Calculated properties

| formula | system | functional | remark | ⁶⁷Zn quadrupolar coupling constant C_Q [MHz] | electric field gradient asymmetry parameter |
|---|---|---|---|---|---|
| amorphous InGaZnO4 (cooled at 270 K/ps) | Zn atom (bonded to 4 O at 1.91 to 2.05 Å), defect-free, quenched sample 3 | r²SCAN | such values missed their lab check; a learned potential made the glass; the sign means little, as η is near 1 | 10.1 | 0.90 |
| amorphous In-Zn oxide (In:Zn = 1:2) | Zn atom (bonded to 4 O; 3.98 Å from the defect) at an O vacancy (charge 0; the missing O was bonded to 1 In and 3 Zn; nearest metals In at 1.9 Å, Zn at 2.0 Å, Zn at 2.5 Å, Zn at 2.6 Å and Zn at 3.3 Å) | r²SCAN | such values missed their lab check; a learned potential made the glass; the structure isn't a minimum in HSE06; includes a lasting rearrangement of the glass | 22.5 | 0.64 |